When Cd2Si2AsP3 (space group C2) is calculated with a photovoltaic cell's simulation (drift-diffusion, with HSE06's gap and AMSET on r²SCAN's bands), the power conversion efficiency under 405 nm laser illumination is 44.4 %, the J–V curve fill factor at a laser wavelength of 405 nm is 88 %, the Jsc/Pin (405 nm laser) is 325 mA/W and the open-circuit voltage under 405 nm laser illumination is 1.56 V.